tetragonal CaCuF₄ [I4/mcm, No. 140] was studied in r2SCAN+U, where its ρ equals 4.00 g/cm3 and its decomposition energy ΔEd (compound minus competing phases) equals -13 meV atom⁻¹.

trigonal In₂(CN₂)₃ [P-31c, No. 163] was studied in DFT (r2SCAN), where its ρ equals 4.59 g/cm3 and its cohesive energy equals 4.75 eV/atom.

Within r2SCAN+U, cubic Lu₃TiO₆ [Ia-3, No. 206] is found to have a ρ of 8.44 g/cm3 and a decomposition energy ΔEd (compound minus competing phases) of 13 meV atom⁻¹.

Within DFT (r2SCAN), BiPdO2 [P21/m] is found to have a ρ of 8.96 g/cm3, a decomposition energy ΔEd (compound minus competing phases) of 179 meV atom⁻¹, a cohesive energy of 3.80 eV/atom and a total DOS at the Fermi energy of 0.21 per eV per atom.

Within r2SCAN+rVV10, tetragonal KLiZnGeP₄ [I-4, No. 82] is found to have a ρ of 2.76 g/cm3, a decomposition energy ΔEd (compound minus competing phases) of 54 meV atom⁻¹ and a cohesive energy of 3.22 eV/atom.

Experimentally, TlF3 (Pnma) has a density of 8.65 g/cm³ (orthorhombic). orthorhombic TlF₃ [Pnma, No. 62] was studied in DFT (r2SCAN), where its ρ equals 8.66 g/cm3, its decomposition energy ΔEd (compound minus competing phases) equals -223 meV atom⁻¹ and its cohesive energy equals 3.19 eV/atom.

Within r2SCAN+rVV10, trigonal CsCdGa₃Sn₄Te₄ [P-3m1, No. 164] is found to have a ρ of 4.96 g/cm3, a decomposition energy ΔEd (compound minus competing phases) of 65 meV atom⁻¹ and a cohesive energy of 3.03 eV/atom.

Within DFT (r2SCAN), Ti6Ga2Ge4C3 [C2/c] is found to have a ρ of 5.73 g/cm3, a decomposition energy ΔEd (compound minus competing phases) of 56 meV atom⁻¹, a cohesive energy of 5.47 eV/atom and a total DOS at the Fermi energy of 0.42 per eV per atom.

PbSiC2 [P-4m2] was studied in DFT (r2SCAN), where its ρ equals 7.79 g/cm3 and its cohesive energy equals 4.94 eV/atom.

monoclinic YCu₃Al₂O₆ [C2/m, No. 12] was studied in DFT (r2SCAN), where its ρ equals 5.17 g/cm3, its decomposition energy ΔEd (compound minus competing phases) equals 111 meV atom⁻¹ and its cohesive energy equals 5.64 eV/atom.

monoclinic Bi₇RuO₈(NO₃)₈ [P2, No. 3] was studied in r2SCAN+rVV10, where its ρ equals 6.30 g/cm3 and its cohesive energy equals 3.95 eV/atom.

monoclinic Na₂BiCu₄O₈ [P2/c, No. 13] was studied in DFT (r2SCAN), where its ρ equals 5.54 g/cm3, its cohesive energy equals 3.86 eV/atom and its total DOS at the Fermi energy equals 0.143 per eV per atom.

rhombohedral LiBiO₃ [R-3, No. 148] was studied in r2SCAN+rVV10, where its ρ equals 7.18 g/cm3, its decomposition energy ΔEd (compound minus competing phases) equals 50 meV atom⁻¹ and its cohesive energy equals 3.86 eV/atom.

hexagonal KTa₃MoSi₈N₁₆ [P-6m2, No. 187] was studied in DFT (r2SCAN), where its ρ equals 5.19 g/cm3, its decomposition energy ΔEd (compound minus competing phases) equals 24 meV atom⁻¹ and its cohesive energy equals 6.18 eV/atom.

monoclinic CuZn₃Zr₄N₈ [Cm, No. 8] was studied in DFT (r2SCAN), where its ρ equals 6.23 g/cm3, its decomposition energy ΔEd (compound minus competing phases) equals 102 meV atom⁻¹ and its cohesive energy equals 5.34 eV/atom.

Within r2SCAN+rVV10, monoclinic Bi(HSeO₃)(SeO₃) [Cc, No. 9] is found to have a ρ of 5.34 g/cm3, a decomposition energy ΔEd (compound minus competing phases) of 27 meV atom⁻¹ and a cohesive energy of 3.76 eV/atom.

Within r2SCAN+U, cubic LiFeAl₄O₈ [F-43m, No. 216] is found to have a ρ of 3.85 g/cm3 and a decomposition energy ΔEd (compound minus competing phases) of 36 meV atom⁻¹.

rhombohedral NiIrO₃ [R3c, No. 161] was studied in DFT (r2SCAN), where its ρ equals 9.75 g/cm3, its cohesive energy equals 4.97 eV/atom and its total DOS at the Fermi energy equals 0.33 per eV per atom.

orthorhombic AcRu₂Ge₂ [Pnma, No. 62] was studied in DFT (r2SCAN), where its ρ equals 9.23 g/cm3, its decomposition energy ΔEd (compound minus competing phases) equals 236 meV atom⁻¹, its cohesive energy equals 5.24 eV/atom and its total DOS at the Fermi energy equals 0.44 per eV per atom.

Within DFT (r2SCAN), monoclinic Ca₂InNb₃O₁₀ [P2₁, No. 4] is found to have a ρ of 4.64 g/cm3, a decomposition energy ΔEd (compound minus competing phases) of 59 meV atom⁻¹ and a cohesive energy of 6.29 eV/atom.

GeSi2Te4S2 [I-42d] was studied in DFT (r2SCAN), where its ρ equals 4.27 g/cm3, its decomposition energy ΔEd (compound minus competing phases) equals 56 meV atom⁻¹ and its cohesive energy equals 3.37 eV/atom.

Within DFT (r2SCAN), orthorhombic HfNb₃Re₂B₄ [Amm2, No. 38] is found to have a ρ of 11.87 g/cm3, a decomposition energy ΔEd (compound minus competing phases) of -8 meV atom⁻¹, a cohesive energy of 7.32 eV/atom and a total DOS at the Fermi energy of 0.28 per eV per atom.

Within DFT (r2SCAN), cubic ordered Sr₀.₇₅Ca₀.₂₅O [Pm-3m, No. 221] is found to have a ρ of 4.64 g/cm3, a decomposition energy ΔEd (compound minus competing phases) of 37 meV atom⁻¹ and a cohesive energy of 5.35 eV/atom.

Sr3SiO [Pnma] was studied in r2SCAN+rVV10, where its ρ equals 4.03 g/cm3, its decomposition energy ΔEd (compound minus competing phases) equals -24 meV atom⁻¹ and its cohesive energy equals 4.23 eV/atom.

CuMgZnAlSe4 [I-4] was studied in DFT (r2SCAN), where its ρ equals 4.48 g/cm3, its decomposition energy ΔEd (compound minus competing phases) equals 8 meV atom⁻¹ and its cohesive energy equals 3.55 eV/atom.

tetragonal BeV₂O₆ [I4₁/acd, No. 142] was studied in DFT-PBEsol, where its ρ equals 2.32 g/cm3 and its decomposition energy ΔEd (compound minus competing phases) equals 1 meV atom⁻¹.

Within DFT (r2SCAN), monoclinic Ga₁₅RhON₁₅ [Cm, No. 8] is found to have a ρ of 6.17 g/cm3, a decomposition energy ΔEd (compound minus competing phases) of 112 meV atom⁻¹ and a cohesive energy of 4.42 eV/atom.

When Sn2P2Se6 (P21/c) is measured, the density is 5.056 g/cm³ (single crystal, calculated from X-ray cell). Within DFT (r2SCAN), rhombohedral Sn₂P₂Se₆ [R-3, No. 148] is found to have a ρ of 4.44 g/cm3, a decomposition energy ΔEd (compound minus competing phases) of 36 meV atom⁻¹ and a cohesive energy of 3.10 eV/atom.

Within DFT (r2SCAN), tetragonal Co₂TaGe [I4/mmm, No. 139] is found to have a ρ of 11.93 g/cm3, a decomposition energy ΔEd (compound minus competing phases) of 183 meV atom⁻¹, a cohesive energy of 5.50 eV/atom and a total DOS at the Fermi energy of 0.47 per eV per atom.

cubic Mn₁₅TcN₁₆ [Im-3m, No. 229] was studied in DFT (r2SCAN), where its ρ equals 6.43 g/cm3, its decomposition energy ΔEd (compound minus competing phases) equals 28 meV atom⁻¹, its cohesive energy equals 4.64 eV/atom and its total DOS at the Fermi energy equals 0.30 per eV per atom.

delafossite CuScO2 [R-3m] was studied in DFT (r2SCAN), where its ρ equals 4.59 g/cm3, its decomposition energy ΔEd (compound minus competing phases) equals 12 meV atom⁻¹ and its cohesive energy equals 5.98 eV/atom.

orthorhombic MnNi₁₂Ge₂Si₁₀ [Pmmm, No. 47] was studied in DFT (r2SCAN), where its ρ equals 6.41 g/cm3, its decomposition energy ΔEd (compound minus competing phases) equals 56 meV atom⁻¹, its cohesive energy equals 4.94 eV/atom and its total DOS at the Fermi energy equals 0.31 per eV per atom.